RbCoZnH$_{6}$ (space group P312) by r2SCAN shifted to the HSE06 gap => onset of direct absorption at 1 per μm 4.10 eV, theoretical onset above band gap 0.77 eV, onset of direct absorption at 10 per μm 5.49 eV, direct absorption at 589 nm 0.00 per μm, efficiency of an ideal solar cell 0.5 μm thick by direct absorption 0.0 %
(NH$_{4}$)$_{4}$P$_{4}$S$_{8}$·2H$_{2}$O (space group Pbam) by HSE06 => theoretical band gap 3.57 eV
C$_{6}$H$_{10}$N$_{2}$Na$_{2}$O$_{10}$S$_{2}$Zn (space group P2$_{1}$/c) by r2SCAN+rVV10 => electrons per atom (filled shells, N 2p) 4.1, band centre from the valence band top (filled shells, N 2p) -5.11 eV, electrons per atom (filled shells, H 1s) 0.6, band centre from the valence band top (filled shells, H 1s) -5.97 eV, electrons per atom (filled shells, S 3p) 1.4, band centre from the valence band top (filled shells, S 3p) -6.92 eV
BaNbO$_{2}$N (space group P4/mmm) by r2SCAN shifted to the HSE06 gap => theoretical onset above band gap 0.19 eV, onset of direct absorption at 10 per μm 1.67 eV, efficiency of an ideal solar cell 0.5 μm thick by direct absorption 26.6 %
Ba$_{2}$Au$_{3}$ZnSb$_{4}$ (space group P-4m2) by r2SCAN+rVV10 => permittivity at 633 nm (ε1) 3.5, permittivity at 633 nm (ε2) 15
Sr$_{3}$WO$_{6}$ (space group R-3) by r2SCAN => mean Bader basin volume (Sr) 17.5 Å³, mean Bader basin volume (W) 8.7 Å³, mean Bader basin volume (O) 16.5 Å³
C$_{16}$H$_{24}$Cu$_{3}$N$_{2}$O$_{22}$ (space group P-1) by r2SCAN+rVV10 => magnetisation 0.019 T
ZrNi$_{4}$Zn (space group F-43m) by r2SCAN => elastic constant (C11) 269 GPa, elastic constant (C12) 147 GPa, elastic constant (C44) 91.6 GPa
Ti$_{3}$NbAl$_{2}$ (space group P-3m1) by r2SCAN => volume 16.6 Å³ per atom
Sr$_{3}$Pd$_{2}$As$_{3}$ (space group Cmcm) by r2SCAN+rVV10 => volume 24.3 Å³ per atom
Sc$_{6}$MnSn$_{2}$ (space group P-62m) by r2SCAN => field gradient Vzz (Mn) 4.61 ×10²¹ V/m², field gradient's asymmetry (Mn) 0.00, quadrupole coupling size (Mn) 36.8 MHz, highest NQR line (Mn) 11.0 MHz, field gradient Vzz (Sn) 8.63 ×10²¹ V/m², field gradient's asymmetry (Sn) 0.00
KBaBi (space group P6$_{3}$/mmc) by r2SCAN+rVV10 => electron density of states mass 0.15 m_e, effective density of conduction states at 300 K 1.5e+18 per cm³, distance to the next conduction band 0.81 eV, hole mass 0.16 m_e, hole density of states mass 0.21 m_e, effective density of valence states at 300 K 2.3e+18 per cm³